{"formula": "Ru4CeSi4", "sg": "I4/mmm", "xc": "r²SCAN", "formation energy [eV/atom]": -0.8}
{"formula": "Ga4PtNiMg", "sg": "P4/mmm", "xc": "r²SCAN", "density [g/cm³]": 8.77, "cohesive energy [eV/atom]": 3.81, "states at Fermi level [per eV per atom]": 0.227}
{"formula": "YLiCs2H6", "sg": "Fm-3m", "xc": "r²SCAN", "magnetic moment [μB/atom]": 0.0}
{"formula": "SbICl2", "sg": "P-1", "xc": "r2SCAN+rVV10", "density [g/cm³]": 3.81, "energy above competing phases [meV/atom]": 34, "cohesive energy [eV/atom]": 2.54}
{"formula": "IrNiEu", "sg": "Cmcm", "xc": "r²SCAN", "volume [Å³/atom]": 17}
{"formula": "ScMnC2", "sg": "P63/mmc", "case": "no spin", "xc": "r²SCAN", "calculated band gap [eV]": 0.0}
{"formula": "LaIrSi", "sg": "P213", "xc": "r²SCAN", "formation energy [eV/atom]": -1.1}
{"formula": "SnSrNaK", "sg": "F-43m", "xc": "HSE", "calculated band gap [eV]": 1.2}
{"formula": "Si3B4O12", "sg": "R3", "xc": "r²SCAN", "density [g/cm³]": 1.06, "energy above competing phases [meV/atom]": 72, "cohesive energy [eV/atom]": 6.53}
{"formula": "InCaI3", "sg": "Cmcm", "xc": "r2SCAN+rVV10", "volume [Å³/atom]": 39}
{"formula": "Ba3La4O9", "sg": "R3", "xc": "r²SCAN", "density [g/cm³]": 5.84, "energy above competing phases [meV/atom]": 43, "cohesive energy [eV/atom]": 6.27}
{"formula": "YHS", "sg": "P-6m2", "xc": "r2SCANh", "formation energy [eV/atom]": -1.8}
{"formula": "Sr3C6Se2I2", "sg": "P-3m1", "xc": "r2SCAN+rVV10", "volume [Å³/atom]": 23}
{"formula": "Sr2MgSb2", "sg": "Cmc21", "case": "no spin", "xc": "GGA-PBE", "density [g/cm³]": 4.25, "cohesive energy [eV/atom]": 2.96}
{"formula": "GaMn6LuGe5", "sg": "P-6m2", "xc": "r²SCAN", "largest atomic moment [μB]": 2.55, "magnetisation [T]": 0.00, "size of the spin polarisation at Fermi level [%]": 0.0, "lead of parallel spins over the best other order [meV per magnetic atom]": -16}
{"formula": "W3CuTeI5", "sg": "P-1", "xc": "HSE", "calculated band gap [eV]": 2.0}
{"formula": "Cr2ScK4F12", "sg": "Imma", "xc": "r2SCAN+U", "formation energy [eV/atom]": -3.3}
{"formula": "K2CoO3", "sg": "Cmcm", "xc": "r2SCAN+rVV10", "largest atomic moment [μB]": 1.92, "magnetisation [T]": 0.00, "lead of parallel spins over the best other order [meV per magnetic atom]": -31}
{"formula": "CuYTe2", "sg": "P-3m1", "xc": "r²SCAN", "volume [Å³/atom]": 28}
{"formula": "TaReB3", "sg": "Cmcm", "xc": "GGA-PBE", "shear modulus [GPa]": 192, "Young's modulus [GPa]": 479}
{"formula": "InPb2CsO6", "sg": "Cmcm", "xc": "HSE", "calculated band gap [eV]": 2.9}
{"formula": "VNaF6", "sg": "Fm-3m", "xc": "GGA-PBE", "formation energy [eV/atom]": -2.8}
{"formula": "BiMnSe2I", "sg": "C2/m", "xc": "HSE", "narrowing of the HSE06 gap on aligning the spins [eV]": 0.32, "HSE06 gap with parallel spins [eV]": 1.77}
{"formula": "MoNaSi2O6", "sg": "P-1", "xc": "r²SCAN", "calculated band gap [eV]": 2.4}